Computed values

| compound | case | functional | remark | result |
|---|---|---|---|---|
| (101) surface of α-cristobalite SiO₂ with a single-silanol density of 4.9 nm⁻² | O atom (in C8H21HfN2O2; bonded to C and Hf) of the adsorbed product of the step O-Hf(NEtMe)3* + glycol → O-Hf(NEtMe)2(OCH2CH2OH)* + HNEtMe (earlier: Hf(NEtMe)4 binds at O-H and loses NEtMe as HNEtMe), surface coverage 0.61 nm⁻² | r2SCAN+rVV10 | the product may have lower forms | bond length O-C 1.39 Å; bond length O-Hf 1.94 Å; height above the adsorbate-free surface's top heavy atom 2.5 Å |
| near-interface Ga dangling bond backed by three N, SiO₂ on the polar faces of Al₀.₂₅Ga₀.₇₅N | 0.6 Å into the Al0.25Ga0.75N from interface 1, the metal face, (0001), of Al0.25Ga0.75N against SiO2, total charge 0, reaction: Ga• + HCl → Ga-Cl + H | HISS | one path at one site in one model; the released atom ends up bonded, not free; an end point may not be fully relaxed; may include a change elsewhere in the stack; not checked against measurements | energy of the final state relative to the neutral dangling bond alone and HCl in the gas -0.21 eV; reaction energy from separated reactants to separated products 0.65 eV |